Simulation summary

When AlZn3Ca2 in #8 is calculated with LDA, the density of states within about 0.2 eV of the Fermi level is 0.479 states/eV per atom.